Computed values

Crystal	Symmetry	Theory	Result	experiment
C32H26O6	P-1	r²SCAN+rVV10 shifted to the HSE06 gap	refractive index for 589 nm light polarised at an angle of 34° to the a-axis 1.61; refractive index at 589 nm at 48° to the c axis 2.08; n(589 nm) at 45° from the b axis 2.11	-
Na2BiSbSe4	I-4m2	r²SCAN+rVV10 shifted to the HSE06 gap	no(589 nm) 3.56; refractive index n in the crystallographic c direction at λ = 589 nm 3.89	-
KTlPb2Cl6	R3, #146	r²SCAN+rVV10 shifted to the HSE06 gap	no(589 nm) 2.03; refractive index n in the crystallographic c direction at λ = 589 nm 1.98	-
Co2(PO4)Cl	C2/c	r²SCAN+U shifted to the HSE06 gap	n(589 nm) at 9° from the b axis 1.79; refractive index at 589 nm at 17° to the c axis 1.80; refractive index for 589 nm light polarised at an angle of 28° to the a-axis 1.84	-
Na3NdY2S6	C2/m, #12	r²SCAN shifted to the HSE06 gap	refractive index at 589 nm normal to the ab plane 2.23; a-axis refractive index at 589 nm 2.36; real part of the refractive index for E ∥ b at 589 nm 2.36	-
DyPaN2Se	I4mm, #107	r²SCAN shifted to the HSE06 gap	no(589 nm) 3.28; refractive index n in the crystallographic c direction at λ = 589 nm 2.92	-
Ba2Sr3As4	P21/c, #14	r²SCAN+rVV10 shifted to the HSE06 gap	n(589 nm) nearly ⊥ bc 3.17; refractive index at 589 nm at 7° to the c axis 3.31; real part of the refractive index for E ∥ b at 589 nm 3.41	-
Tl3AgMg2F9	C2/m, #12	r²SCAN shifted to the HSE06 gap	refractive index n in the crystallographic c direction at λ = 589 nm 1.81; real part of the refractive index for E ∥ b at 589 nm 1.83; a-axis refractive index at 589 nm 1.84	-
KPaO2Se	P4mm, #99	r²SCAN shifted to the HSE06 gap + SOC	no(589 nm) 2.10; refractive index n in the crystallographic c direction at λ = 589 nm 2.57	-
calcium hydroxide-II	-	r²SCAN shifted to the HSE06 gap	refractive index at 589 nm at 14° to the c axis 1.64; real part of the refractive index for E ∥ b at 589 nm 1.65; refractive index for 589 nm light polarised at an angle of 29° to the a-axis 1.66	Ca(OH)2 (trigonal, P-3m1): refractive index = 1.574 (single crystal, at 589 nm, in the basal plane)
C10H14CoN4O8	P-1, #2	r²SCAN+rVV10 shifted to the HSE06 gap	n(589 nm) at 36° from the b axis 1.49; refractive index for 589 nm light polarised at an angle of 39° to the a-axis 1.81; refractive index at 589 nm at 53° to the c axis 1.92	-
Cs3H2Br	P-3m1, #164	r²SCAN+rVV10 shifted to the HSE06 gap	no(589 nm) 1.71; refractive index n in the crystallographic c direction at λ = 589 nm 1.72	-
Li2Ca2P6O18·8H2O	P-1, #2	r²SCAN shifted to the HSE06 gap	n(589 nm) at 27° from the b axis 1.53; refractive index at 589 nm at 26° to the c axis 1.53; refractive index for 589 nm light polarised at an angle of 43° to the a-axis 1.54	-
Nd5O4(TeO3)2Cl3	C2/m, #12	r²SCAN shifted to the HSE06 gap	refractive index at 589 nm at 22° to the c axis 1.92; real part of the refractive index for E ∥ b at 589 nm 1.97; refractive index for 589 nm light polarised at an angle of 22° to the a-axis 2.02	-
CsLiReCl6	P312, #149	r²SCAN+rVV10 shifted to the HSE06 gap	no(589 nm) 1.80; refractive index n in the crystallographic c direction at λ = 589 nm 1.79	-
Na2PbHgF8	P2/m, #10	r²SCAN shifted to the HSE06 gap	refractive index at 589 nm at 43° to the c axis 1.49; real part of the refractive index for E ∥ b at 589 nm 1.55; refractive index for 589 nm light polarised at an angle of 46° to the a-axis 1.58	-
C18H15Cl2N3O2	P-1, #2	r²SCAN+rVV10 shifted to the HSE06 gap	n(589 nm) at 57° from the b axis 1.76; refractive index at 589 nm at 46° to the c axis 1.82; n(589 nm) at 35° from the b axis 1.91	-
Sr3HgBr8	R-3m, #166	r²SCAN+rVV10 shifted to the HSE06 gap	no(589 nm) 1.92; refractive index n in the crystallographic c direction at λ = 589 nm 1.89	-
RbHoSiSe4	P21/m, #11	r²SCAN+rVV10 shifted to the HSE06 gap	refractive index at 589 nm at 33° to the c axis 2.36; real part of the refractive index for E ∥ b at 589 nm 2.44; refractive index for 589 nm light polarised at an angle of 14° to the a-axis 2.49	-
NaScSeS	R3m	r²SCAN shifted to the HSE06 gap	no(589 nm) 2.66; refractive index n in the crystallographic c direction at λ = 589 nm 2.39	-
NdBrCl2	P21/m, #11	r²SCAN+rVV10 shifted to the HSE06 gap	refractive index for 589 nm light polarised at an angle of 3° to the a-axis 2.00; index of refraction at 589 nm almost perpendicular to the ab-plane 2.04; real part of the refractive index for E ∥ b at 589 nm 2.06	-
Cs2N2S	C2/c, #15	r²SCAN+rVV10 shifted to the HSE06 gap	refractive index for 589 nm light polarised at an angle of 8° to the a-axis 2.60; real part of the refractive index for E ∥ b at 589 nm 2.61; index of refraction at 589 nm almost perpendicular to the ab-plane 2.70	-
NiCo2O6	Cmce, #64	r²SCAN+U+rVV10 shifted to the HSE06 gap	a-axis refractive index at 589 nm 3.61; real part of the refractive index for E ∥ b at 589 nm 3.54; refractive index n in the crystallographic c direction at λ = 589 nm 2.69	-
AlTaO4	Pbcn	r²SCAN shifted to the HSE06 gap	a-axis refractive index at 589 nm 2.15; real part of the refractive index for E ∥ b at 589 nm 2.07; refractive index n in the crystallographic c direction at λ = 589 nm 2.09	-